Calculated properties

Formula, Space group, Case, Functional, Result
SnInAg, P3m1, -, SevenNet-l3i5 (machine-learned potential), lowest q = 0 optical phonon frequency ν_opt (minus sign if imaginary) 39.13 1/cm
ordered Ge0.25Si0.75, R3m, -, GGA-PBE, lowest q = 0 optical phonon frequency ν_opt (minus sign if imaginary) 95.60 1/cm
Pb2SSe, Pmmn, on the lattice of Sn2SSe, GGA-PBE, lowest q = 0 optical phonon frequency ν_opt (minus sign if imaginary) 37.66 1/cm
Al4SbAs3, P-43m, +1.5% biaxial strain in the (001) plane, PET-OMAD-S+D3(BJ) (machine-learned potential), lowest q = 0 optical phonon frequency ν_opt (minus sign if imaginary) 71.69 1/cm
CdZnS2, R3m, -, GGA-PBEsol, lowest q = 0 optical phonon frequency ν_opt (minus sign if imaginary) 53.10 1/cm
Cu2O, Pn-3m, ε_biax = +2.4% in the (110) plane, GGA-PBE, lowest q = 0 optical phonon frequency ν_opt (minus sign if imaginary) 56.32 1/cm
ScKO2, R-3m, -, GGA-PBEsol, lowest q = 0 optical phonon frequency ν_opt (minus sign if imaginary) 127.0 1/cm
Al3InP4, P-43m, -0.5% biaxial strain in the (001) plane, GGA-PBEsol, lowest q = 0 optical phonon frequency ν_opt (minus sign if imaginary) 89.79 1/cm
ordered PdGe0.5Si0.5, P21, -, PET-OMat-S (machine-learned potential), lowest q = 0 optical phonon frequency ν_opt (minus sign if imaginary) 63.43 1/cm
romarchite (SnO), -, ε_biax = -1.6% in the (100) plane, DFT-LDA, lowest q = 0 optical phonon frequency ν_opt (minus sign if imaginary) 113.7 1/cm
ZnCd3S3Se, R3m, ε_biax = +0.8% in the (10-10) plane, Stillinger-Weber (force field), lowest q = 0 optical phonon frequency ν_opt (minus sign if imaginary) 118.8 1/cm
HfSi7C8, Pm, -, GGA-PBEsol, lowest q = 0 optical phonon frequency ν_opt (minus sign if imaginary) 90.59 1/cm; average electronic part of the relative permittivity 8.610; n∞ (orientational average) 2.934
InGaP2, P3m1, -, DFT-LDA, lowest q = 0 optical phonon frequency ν_opt (minus sign if imaginary) 45.72 1/cm
ZnPdMg2, P4/mmm, "uniaxial [110] strain of -3%, laterally clamped", GGA-PBEsol, lowest q = 0 optical phonon frequency ν_opt (minus sign if imaginary) 107.0 1/cm
Al4Te2SeS, P3m1, -, PBE+D3(BJ), lowest q = 0 optical phonon frequency ν_opt (minus sign if imaginary) 22.75 1/cm
Cu2Mg, Fd-3m, P = 15 GPa, EAM (force field), lowest q = 0 optical phonon frequency ν_opt (minus sign if imaginary) 105.3 1/cm
ordered In0.5Ga0.5N, P3m1, uniaxially strained by +1.2% along [0001], GGA-PBEsol, lowest q = 0 optical phonon frequency ν_opt (minus sign if imaginary) 105.7 1/cm
Al4Ni2RhRu, R-3m, -, SevenNet-0 (machine-learned potential), lowest q = 0 optical phonon frequency ν_opt (minus sign if imaginary) 93.26 1/cm
GaSc2N3, P-3m1, -, r²SCAN, lowest q = 0 optical phonon frequency ν_opt (minus sign if imaginary) 118.1 1/cm; average electronic part of the relative permittivity 8.506; n∞ (orientational average) 2.917
TiScAl2O6, R3, -, SevenNet-0 (machine-learned potential), lowest q = 0 optical phonon frequency ν_opt (minus sign if imaginary) 200.8 1/cm
Ta3WS8, Cmmm, -, PET-OMAD-S (machine-learned potential), lowest q = 0 optical phonon frequency ν_opt (minus sign if imaginary) -65.06 1/cm
Ge5Si, P-3m1, -, GGA-PBEsol, lowest q = 0 optical phonon frequency ν_opt (minus sign if imaginary) 39.87 1/cm
ZrCr3CN3, P3m1, -, PET-OMat-S (machine-learned potential), lowest q = 0 optical phonon frequency ν_opt (minus sign if imaginary) 125.5 1/cm
WS2, P63/mmc, uniaxially strained by +2% along [11-20], PBE+D3(BJ), lowest q = 0 optical phonon frequency ν_opt (minus sign if imaginary) 28.13 1/cm
ZnMnV, Ama2, -, PET-OMat-S (machine-learned potential), lowest q = 0 optical phonon frequency ν_opt (minus sign if imaginary) 53.40 1/cm
rutile MgF2, P42/mnm, ε_biax = -2.4% in the (001) plane, PET-OMAD-S+D3(BJ) (machine-learned potential), lowest q = 0 optical phonon frequency ν_opt (minus sign if imaginary) -28.55 1/cm
Tc2Al, I4/mmm, "-2.25% uniaxial strain along [001], other dimensions held", GGA-PBEsol, lowest q = 0 optical phonon frequency ν_opt (minus sign if imaginary) 280.1 1/cm
cubic MgRbF3, -, -, GGA-PBE, lowest q = 0 optical phonon frequency ν_opt (minus sign if imaginary) 140.3 1/cm; average electronic part of the relative permittivity 2.174; n∞ (orientational average) 1.474; birefringence (ne − no) 0.000
AlTi3Si2, P63/mmc, -, PET-MAD-S 1.6 (machine-learned potential), lowest q = 0 optical phonon frequency ν_opt (minus sign if imaginary) 77.60 1/cm
SnSi5, P3m1, ε_biax = -0.5% in the (0001) plane, PET-MAD-S 1.6 (machine-learned potential), lowest q = 0 optical phonon frequency ν_opt (minus sign if imaginary) 68.58 1/cm
Rh2ThSi2, I4/mmm, "ε_biax = +2.4% in the (100) plane, all other strains zero", PET-OMat-S (machine-learned potential), lowest q = 0 optical phonon frequency ν_opt (minus sign if imaginary) 94.96 1/cm
B1 YAs, -, "uniaxial [001] strain of -2.25%, laterally clamped", GGA-PBEsol, lowest q = 0 optical phonon frequency ν_opt (minus sign if imaginary) 188.8 1/cm